First-principles data

In experiments on LiF (Fm-3m), the surface energy is 0.34 J/m² (single crystal, solid-vapour). Calculations on the (001) surface of LiF (space group Fm-3m) (13.7 Å film) with DFT (LDA) yield a specific surface energy of 0.5 J m⁻².
Calculations on a freestanding sheet of SnGeSSe3 (space group Pm) (thickness of 2 layers) with hybrid DFT (HSE06) yield a calculated Eg of 0.8 eV.
With DFT-PBE, we obtain for the (11-20) facet of HfWN2 (space group P-6m2) (7.4-Å-thick slab) a mean nearest-neighbour (NN) spacing of 2.125 Å, a film thickness measured between the outermost atomic centers of 6.044 Å and a minimum atomic pair distance r_min of 2.013 Å.
Calculations on the (100) facet of In2AlNAs2 (space group Imm2) (7.7-Å-thick slab) with DFT-PBEsol yield an electron affinity χ of 4.6 eV.
Calculations on the (11-20) facet of Li2Mg4CoAu (space group R-3m) (11.3-Å-thick slab) with DFT-PBEsol yield a mean nearest-neighbour (NN) spacing of 2.666 Å, a film thickness measured between the outermost atomic centers of 9.257 Å and a minimum atomic pair distance r_min of 2.544 Å.
Calculations on W4S7Se (space group P3m1) with GFN1-xTB (tight binding) yield a calculated maximum gap around the Fermi energy of 1.235 eV and a calculated E_LUMO − E_HOMO of 1.235 eV.
With HSE06@PBE, we obtain for the (010) surface of Na2ZnGeO4 (space group C2221) (7.7 Å film) a calculated Eg of 3.9 eV.
Calculations on YP2 (space group Pnma) with DFT (r2SCAN) yield a ΔEf of -1.1 eV/atom.
With DFT-PBEsol, we obtain for the (11-20) facet of CuPt-ordered InGaSb2 (6.7-Å-thick slab) a vacuum work function of 4.6 eV.
Calculations on Zr2In3Al3 (space group P-4m2) with DFT (LDA) yield a density of electronic states g(E) within roughly 0.4 eV on either side of the Fermi level of 0.482 states/eV per atom.
Calculations on a freestanding sheet of InGaSeTe with revTPSS (remark: doubtful) yield an electron affinity χ of 4.5 eV.
With DFT-PBEsol, we obtain for RbNaO2 (space group Pmmn) a cell volume per atom of 17 Å3/atom.